{"formula": "a-InGaZnO4 (6.9 OH/nm²)", "case": "band of the Ga-O stretch of OH bonded to Ga (mixed with the motion of the slab's own bonds; the higher in wavenumber of 2 such; one mode per cell) at the reacting site after the step O-H* + AlMe3 → O-AlMe2* + CH4, cell area 1.2 nm²", "xc": "rev-vdW-DF2", "remark": "not checked against measurements; one small patch, and a learned potential made the glass; the product may have lower forms", "IIR per cell (E ⊥ surface) [km/mol]": 17}
{"formula": "a-SiO2 (4.1 OH/nm²)", "case": "band of the umbrella of CH3 bonded to C (mixed with the wag of CH2 bonded to C and N; 2 modes per cell) at the reacting site before the step (O)2Hf(NEtMe)2* + H2O → (O)2Hf(NEtMe)(OH)* + HNEtMe (earlier: Hf(NEtMe)4 binds at O-H and loses NEtMe as HNEtMe, then the grafted group loses NEtMe as HNEtMe to another O-H), cell area 1.5 nm²", "xc": "PBEsol", "remark": "not checked against measurements; one small patch, and a learned potential made the glass; rough, from few k-points", "in-plane IR intensity per cell (x + y) [km/mol]": 65}